r2SCAN run on tetragonal Sr2MgWO6 finished: hole effective mass in the Fröhlich model = 2.9 m0, me* (Fröhlich model) = 1.6 m0
r²SCAN with spin–orbit coupling run on Y3SbO7 (Cmcm), hole transport finished: thermopower S with 1e+18 carriers/cm³ at 600 K = 668 uV/K, thermopower S with 1e+19 carriers/cm³ at 600 K = 470 uV/K, thermopower S with 1e+20 carriers/cm³ at 600 K = 276 uV/K, thermopower S with 1e+21 carriers/cm³ at 600 K = 110 uV/K